Simulation summary

r2SCAN run on MgTiPd2Ga2 in P-3m1, trigonal finished: bulk modulus K = 105 GPa